[HSE06] Cd3BiClI2 in Pm: formation energy from the elements = -0.6 eV atom⁻¹